Computed values

When V on Ti's site in Bi4Ti3O12 (Pc) (site 2a at 0.58 0.25 0.36) is calculated with r2SCAN with HSE06 band edges, the zero-phonon line for hole capture in charge state 0 is 2.27 eV, the Franck-Condon shift dFC for capture of a hole by a center of charge 0 is 0.81 eV, the average phonon energy for hole capture in charge state 0 is 68 meV, the Huang–Rhys factor (lower bound) for hole capture in the 0 charge state is 11.9, the classical nonradiative hole-trapping barrier (defect charge 0 before capture) is 0.65 eV and the free-to-bound emission peak (radiative hole capture, initial q = 0) is 1.46 eV.

When tetragonal Cu2AlBS4(101) (I-4, #82) (top layer Cu, then S, from the bulk band edges) is calculated with HSE06, the ionization potential (IP) is 6.0 eV.

When the (100) surface of Sc2S (P4/nmm) (ending in half a plane of Sc2S over Sc2S) is calculated with r²SCAN, the work function is 3.3 eV.

We ran r2SCAN+U on monoclinic Y3VO5(OH)3(10-1) (P21/m, #11) (top layer Y, then O3H2, from the bulk band edges) and found that its electron affinity χ is 1.7 eV.